Simulation summary

According to DFT (r2SCAN), c-hafnium oxide has a conduction-band density-of-states effective mass of 1.9 mₑ, a 300 K effective density of conduction-band states NC of 6.5e+19 cm⁻³, an energy difference between the first and second conduction bands of 1.54 eV, a mh* of 0.73 mₑ, a hole density-of-states effective mass of 2.8 mₑ and a VB effective density of states at 300 K of 1.2e+20 cm⁻³.
At the DFT (r2SCAN) level, Ni2CaSi3 (Cmcm) shows an orbital-resolved DOS at EF for Ca 3d (eV⁻¹ per Ca atom) of 0.19, an orbital-resolved DOS at EF for Ni 3d (eV⁻¹ per Ni atom) of 0.20 and an orbital-resolved DOS at EF for Si 3p (eV⁻¹ per Si atom) of 0.18.
At the DFT (r2SCAN) level, Sn-119 Mossbauer data on SnZr6N (R-3) shows a Sn IS vs. CaSnO3 or SnO2 of 1.51 mm/s, a Sn Mössbauer ΔEQ of -0.50 mm/s, an electric field gradient Vzz at Sn of 6.03 ×10²¹ V/m² and a Sn quadrupolar asymmetry parameter ηQ of 0.00.
According to DFT (r2SCAN), Co3MnZrSc (R3m) has a magnetic moment per atom of 0.87 μ_B/atom.
According to r²SCAN+rVV10, BaSnCl6 (Cc) has a distance to the convex hull of 36 meV/atom, a cohesive energy of 3.57 eV/atom, a crystallographic density Dx of 3.28 g/cm³ and a formation energy E_f calculated with spin–orbit coupling (SOC) of -1.877 eV/atom.
At the DFT (r2SCAN) level, Ga2CrTi6 (P-62m) shows an avg. Bader vol. (Ti) of 13.2 Å^3, an avg. Bader vol. (Cr) of 22.1 Å^3 and an avg. Bader vol. (Ga) of 23.5 Å^3.
According to DFT (r2SCAN), ScMnNi4 (F-43m) has a nearest-neighbour Ni–Ni distance of 2.37 angstrom, a minimum Mn–Ni interatomic distance of 2.79 angstrom and a minimum Sc–Ni interatomic distance of 2.79 angstrom.
According to DFT (r2SCAN), Zr5Fe4Rh (P4/mmm) has a ρλ along the worst axis of 31.7 ×10⁻¹⁶ Ω m² and a spin polarisation of the current of 35 %.
At the DFT (r2SCAN) level, Ac2CdRuO6 (P21/c) shows a magnetic moment on the ruthenium atom of 1.16 Bohr magnetons.
At the r²SCAN+rVV10 level, C12H10N2O (Pc) shows a shear modulus G of 6.2 GPa, an elastic modulus (E) of 16.0 GPa, a Poisson's ratio of 0.29, a crystallographic density Dx of 1.43 g/cm³, a bulk modulus B of 12.2 GPa and an elastic anisotropy index Aᵁ of 3.2.
At the DFT (r2SCAN) level, Al3Zn4AgY2 (P-4m2) shows a density of states at the Fermi level of 0.34 per eV per atom.
At the DFT (r2SCAN) level, CoLa4Si (P-1) shows a C11 of 45.9 GPa, a C12 of 28.6 GPa, a C13 of 30.5 GPa, a C22 of 79.8 GPa, a C23 of 21.7 GPa and a C33 of 53.8 GPa.